DFT results

DFT-HSE06 gives Y at the Hf site in amorphous HfO2 and amorphous SiO2 between TiN(001) electrodes with 1.7 additional O per nm² (2.6 Å from the electrode's outer plane at interface 1 (with the amorphous HfO2), at a site bonded to 1 N + 6 O, 8.6×10¹³ per cm²) (remark: one site in one model; includes a wider rearrangement of the stack; only its sign was checked against measurements) an electron barrier shift (positive for an increase in effective work function) of -0.09 eV. DFT-HSE06 gives interstitial H in a stack of amorphous ZrO2 between TiN(001) electrodes with 5.2 more O per nm² (2.7 Å inside the electrode from interface 1, 8.6×10¹³ per cm²) (remark: one site in one model; only its sign was checked against measurements) an electron barrier shift (positive for an increase in effective work function) of -0.05 eV. LAK gives Sc substituting for Al in a stack of amorphous Al2O3 sandwiched between Mo(110) electrodes, with 6.2 nm⁻² of excess O (site 2.4 Å from the electrode's outer plane (interface 1), 5 O neighbours, 8.9×10¹³ /cm²) (remark: one site in one model; only its sign was checked against measurements) an electron barrier shift (positive for an increase in effective work function) of 0.05 eV.